As4Hf2NiPd3Zr [Pm]
functional: DFT-r2SCAN
remark: metallic, and in good metals electrons carry most of the heat
bulk over shear modulus: 2.36
longitudinal sound speed: 4.71 km/s
transverse sound speed: 2.45 km/s
mean sound speed: 2.74 km/s
Debye temperature: 314 K
minimum lattice thermal conductivity: 0.79 W/(m K)